Crystal	Symmetry	Case	Theory	Remark	Result
tetragonal YRuP (yttrium ruthenium phosphide)	P4/nmm, #129	-	GGA-PBEsol	-	formation energy per atom -1.08 eV/atom
SiHBr	C2/m	-	r2SCAN+D4	-	calculated E_g 2.52 eV
LiCoAs	Pnma	-	r²SCAN	-	formation energy per atom -0.45 eV/atom
orthorhombic Cs3PdF5 (cesium palladium fluoride)	Pnma, #62	-	r²SCAN	-	cell volume per atom 24.9 A^3/atom
tetragonal Sn4O(PO4)2	I41/a, #88	-	r2SCAN+rVV10	-	cell volume per atom 19.1 A^3/atom
ThCu2Si2	I4/mmm	-	GGA-PBEsol	-	density 8.53 g/cm3; DOS at the Fermi level 0.28 per eV per atom
trigonal Re-Tc-Zn compound ReTcZn	P-3m1, #164	-	linear response in PBEsol	-	λ_e-ph 0.53
cubic Cs6OSe2	Fm-3m, #225	-	HSE	-	calculated E_g 2.84 eV
orthorhombic TbNi2CuSi6 (terbium nickel copper silicide)	Cmcm, #63	-	r²SCAN	-	cell volume per atom 14.5 A^3/atom
orthorhombic K-Au-Bi compound K2AuBi	Cmcm, #63	gap: HSE06, wavelength: 589, thickness: 500	r2SCAN+rVV10 with independent particles and HSE06's gap	-	high-frequency dielectric constant ε_∞ in the independent-particle approximation 8.74
trigonal Ge2TeO6	P-31m, #162	-	HSE	-	magnetic moment per atom 0.00 μ_B/atom
cubic MoMnGe (molybdenum manganese germanide)	F-43m, #216	double counting: fixed, kelvin: 600	PBEsol+DMFT at 600 K with a fixed double counting	-	relative DMFT spectral weight of the magnetic ions at the poorer gap edge (taken as 0 for no gap or a gap set by a wide band) 0.0 %
orthorhombic LiMgF3 (lithium magnesium fluoride)	Pnma, #62	-	r²SCAN	-	formation energy per atom -3.53 eV/atom
monoclinic B3As2PO12	C2, #5	-	r²SCAN	without LO-TO splitting	ω_max(Γ) 1234 cm^-1
hexagonal Ba-Au compound BaAu2	P6/mmm, #191	-	r²SCAN	-	pressure coefficient of the highest zone-center phonon frequency 3.53 cm⁻¹ per GPa; Grüneisen parameter γ of the highest Γ-point mode 1.56; Raman pressure coefficient ∂ω/∂p (highest-frequency Raman line) 3.53 cm⁻¹ per GPa; lowest mode Grüneisen parameter among Γ-point phonons above 50 cm⁻¹ 1.56; hydrostatic bulk modulus 46 GPa; highest zone-centre vibrational wavenumber excluding the longitudinal-optical (LO) shift 104 cm^-1
tetragonal ordered Cu2As0.5P0.5	P4/mmm, #123	-	a learned potential, quasi-harmonic to first order, on a structure that the potential relaxed and DFT didn't	-	mean linear thermal expansivity at room temperature calculated with a machine-learned force field (MLFF) 14.8 10⁻⁶/K; average coefficient of linear thermal expansion between 300 and 1000 K from a machine-learned interatomic potential 15.5 10⁻⁶/K; MLIP-predicted mode-averaged Gruneisen parameter at room temperature 1.91; MLIP-predicted isochoric thermal pressure coefficient at room temperature 5.18 MPa/K; axial thermal expansivity along a at room temperature using a machine-learned force field 17.7 10⁻⁶/K; α_b (300 K, MLIP) 17.7 10⁻⁶/K